Calculated properties

Boltzmann equation in PET-MAD, on a structure that the potential relaxed and DFT didn't run on cubic AlFeRuV (F-43m), temperature: 300 finished: mean width of the phonons, as a share of their frequency, at 300 K by the Boltzmann equation in a learned potential = 0.31 %, share of the lattice thermal conductivity that is tunnelling between modes at 300 K by the Boltzmann equation in a learned potential = 0.29 %, share of the heat-carrying phonons' scattering that is by four-phonon collisions at 300 K by the Boltzmann equation in a learned potential = 4.3 %, free path beyond which half of the heat is carried at 300 K by the Boltzmann equation in a learned potential = 68.0 nm